According to HSE03, ZrTa5Mo6(001) surface [Immm, no. 71] (20.4 Å slab) has an average DOS within approximately ±0.2 eV of the Fermi level of 0.763 states/eV per atom. According to r²SCAN, Fe5Ir4(100) surface [I4/mmm, no. 139] (7.8 Å slab) has a vacuum work function of 4.47 eV. At the r²SCAN level, Sn3Pb5S2Se4Te2 [I4/mmm] shows a ΔHf of -0.50 eV/atom. At the HSE06 level, the (11-20) surface of Al5PSb4 [R3m] (8.5 Å film) shows a mean nearest-neighbor separation of 2.559 Å, a distance between the top and bottom atomic planes of the slab of 7.200 Å and a closest atom–atom distance of 2.317 Å. At the r2SCAN+SOC level, LaSc5Zn4(101) surface [P4/mmm, no. 123] (9.8 Å slab) shows a calculated bandgap energy of 0.00 eV. At the r²SCAN level, CrRu5Al4(110) surface [P4/mmm, no. 123] (8.4 Å slab) shows a surface energy per unit area of 2.49 J m-2. At the r2SCAN+rVV10 level, a Cd substitutional on In (site 6 of 6) in In6P2AsSb3 [Pmm2, no. 25] (on 1 of 12 sublattice sites) shows an energy of substitution of 0.65 eV. At the PBEsol+SOC level, a neutral Sb-on-Br antisite in Sr3SbBr3 [Pm-3m, no. 221] (28-atom simulation cell) (remark: doubtful: the moment doesn't fit the electron count, so bands are partly filled on this k-mesh) shows a calculated maximum gap around the Fermi energy of 0.949 eV and a calculated energy separation between the highest filled and lowest empty states of 0.000 eV.